First-principles data

Br-substituted hydroxylated α-Al2O3(0001), initially 15.3 bridging OH per nm², with 10.2 per nm² of them replaced by Br, 1.37 nm² surface cell by r2SCAN+rVV10 (remark: a rebuilt layer, which a real surface needn't reach) => N_broken (back bonds, per cell) 13
β-Si3N4(0001) with 6.0 OH and 6.0 NH per nm², after replacing 6.0 OH per nm² by Br, 1.50 nm² cell by r2SCAN+rVV10 (remark: the starting surface has a lower form) => N_broken (back bonds, per cell) 0